Computed values

At the DFT (r2SCAN) level, F$_2$ORu [P2$_1$/c, no. 14] shows a per-atom electron population of the occupied Ru(4d) states of 5.8, a centroid of the occupied Ru 4d PDOS (E$_{VBM}$ = 0) of -3.43 eV, a per-atom electron population of the occupied O(2p) states of 4.6, a centroid of the occupied O 2p PDOS (E$_{VBM}$ = 0) of -4.74 eV, a per-atom electron population of the occupied F(2p) states of 5.5 and a centroid of the occupied F 2p PDOS (E$_{VBM}$ = 0) of -5.24 eV.
According to r²SCAN+rVV10, C$_{22}$H$_{32}$CuF$_2$N$_4$O$_6$ [P$\bar{1}$, no. 2] has a per-atom electron population of the occupied N(2p) states of 3.9, a centroid of the occupied N 2p PDOS (E$_{VBM}$ = 0) of -6.05 eV, a per-atom electron population of the occupied H(1s) states of 0.6, a centroid of the occupied H 1s PDOS (E$_{VBM}$ = 0) of -6.57 eV, a per-atom electron population of the occupied Cu(3d) states of 9.3 and a centroid of the occupied Cu 3d PDOS (E$_{VBM}$ = 0) of -2.19 eV.
According to r²SCAN+rVV10, C$_{18}$H$_{26}$Cl$_2$N$_2$ [P$\bar{1}$, no. 2] has a per-atom electron population of the occupied Cl(3p) states of 5.7 and a centroid of the occupied Cl 3p PDOS (E$_{VBM}$ = 0) of -0.32 eV.
According to DFT (r2SCAN), FLuO$_3$Se [P2$_1$/m, no. 11] has a per-atom electron population of the occupied O(2p) states of 4.9, a centroid of the occupied O 2p PDOS (E$_{VBM}$ = 0) of -2.68 eV, a per-atom electron population of the occupied F(2p) states of 5.6 and a centroid of the occupied F 2p PDOS (E$_{VBM}$ = 0) of -3.72 eV.
According to DFT (r2SCAN), TiCuGa [P63/mmc] has a per-atom electron population of the occupied Ga(4p) states of 2.8 and a Ga 4p-band center vs. E$_F$ (occupied states) of -3.01 eV.
At the DFT (r2SCAN) level, La$_4$NS$_2$Se [P2/m, no. 10] shows a per-atom electron population of the occupied Se(4p) states of 4.4, a Se 4p-band center vs. E$_F$ (occupied states) of -4.35 eV, a per-atom electron population of the occupied S(3p) states of 4.5 and a S 3p-band center vs. E$_F$ (occupied states) of -4.32 eV.
According to DFT (r2SCAN), Pd15AgBi4 [P4/mmm] has a per-atom electron population of the occupied Pd(4d) states of 9.4, a Pd 4d-band center vs. E$_F$ (occupied states) of -2.73 eV, a per-atom electron population of the occupied Ag(4d) states of 9.8, an Ag 4d-band center vs. E$_F$ (occupied states) of -4.21 eV, a per-atom electron population of the occupied Bi(6s) states of 1.7 and a Bi 6s-band center vs. E$_F$ (occupied states) of -11.46 eV.
At the r²SCAN+rVV10 level, C6H4N2S3 [Cc] shows a per-atom electron population of the occupied C(2p) states of 2.7, a centroid of the occupied C 2p PDOS (E$_{VBM}$ = 0) of -4.89 eV, a per-atom electron population of the occupied H(1s) states of 0.7, a centroid of the occupied H 1s PDOS (E$_{VBM}$ = 0) of -6.40 eV, a per-atom electron population of the occupied N(2p) states of 3.5 and a centroid of the occupied N 2p PDOS (E$_{VBM}$ = 0) of -3.67 eV.
According to DFT (r2SCAN), AuBi$_6$O$_{12}$ [R$\bar{3}$, no. 148] has a per-atom electron population of the occupied O(2p) states of 5.0 and an O 2p-band center vs. E$_F$ (occupied states) of -2.71 eV.
According to DFT (r2SCAN), MnNiZr$_4$ [I422, no. 97] has a per-atom electron population of the occupied Zr(4d) states of 3.1, a Zr 4d-band center vs. E$_F$ (occupied states) of -1.53 eV, a per-atom electron population of the occupied Mn(3d) states of 5.7, a Mn 3d-band center vs. E$_F$ (occupied states) of -2.60 eV, a per-atom electron population of the occupied Ni(3d) states of 8.8 and a Ni 3d-band center vs. E$_F$ (occupied states) of -2.28 eV.
At the DFT (r2SCAN) level, Ga$_2$Ti$_8$V [Immm, no. 71] shows a per-atom electron population of the occupied Ga(4p) states of 2.8 and a Ga 4p-band center vs. E$_F$ (occupied states) of -2.41 eV.
According to DFT (r2SCAN), LaO$_4$ScSr [I4mm, no. 107] has a per-atom electron population of the occupied La(5d) states of 1.2, a centroid of the occupied La 5d PDOS (E$_{VBM}$ = 0) of -1.88 eV, a per-atom electron population of the occupied La(4f) states of 0.2, a centroid of the occupied La 4f PDOS (E$_{VBM}$ = 0) of -1.14 eV, a per-atom electron population of the occupied Sc(3d) states of 1.2 and a centroid of the occupied Sc 3d PDOS (E$_{VBM}$ = 0) of -2.28 eV.
According to DFT (r2SCAN), In$_4$Mg$_5$Sn [P4/mmm, no. 123] has a per-atom electron population of the occupied In(5s) states of 1.4, an In 5s-band center vs. E$_F$ (occupied states) of -5.43 eV, a per-atom electron population of the occupied In(5p) states of 2.8, an In 5p-band center vs. E$_F$ (occupied states) of -2.99 eV, a per-atom electron population of the occupied Sn(5s) states of 1.7 and a Sn 5s-band center vs. E$_F$ (occupied states) of -7.28 eV.
At the DFT (r2SCAN) level, Al$_2$BaIn$_2$ [I4/mmm, no. 139] shows a per-atom electron population of the occupied Al(3p) states of 2.4 and an Al 3p-band center vs. E$_F$ (occupied states) of -2.82 eV.
According to r²SCAN+rVV10, Ca$_6$Ge$_2$NS [P2$_1$/c, no. 14] has a per-atom electron population of the occupied Ge(4s) states of 1.7, a Ge 4s-band center vs. E$_F$ (occupied states) of -7.15 eV, a per-atom electron population of the occupied Ge(4p) states of 4.2, a Ge 4p-band center vs. E$_F$ (occupied states) of -0.69 eV, a per-atom electron population of the occupied N(2p) states of 4.9 and a N 2p-band center vs. E$_F$ (occupied states) of -1.82 eV.
At the DFT (r2SCAN) level, Fe$_2$ScZr [Fm$\bar{3}$m, no. 225] shows a per-atom electron population of the occupied Sc(3d) states of 1.9, a Sc 3d-band center vs. E$_F$ (occupied states) of -1.71 eV, a per-atom electron population of the occupied Zr(4d) states of 3.3, a Zr 4d-band center vs. E$_F$ (occupied states) of -1.85 eV, a per-atom electron population of the occupied Fe(3d) states of 6.9 and a Fe 3d-band center vs. E$_F$ (occupied states) of -1.82 eV.